First-principles data

The (101) face of tetragonal Cu1 O1 (space group P4<sub>2</sub>/mmc, #131) (10.1 Å thick film) was studied in PBEsol, where its surface formation energy equals 0.73 J m-2.
Within MACE-MPA-0 (machine-learned potential), the (001) face of B20 CoSi (space group P2<sub>1</sub>3, #198) (4.4 Å thick film) is found to have a surface formation energy of 1.86 J m-2.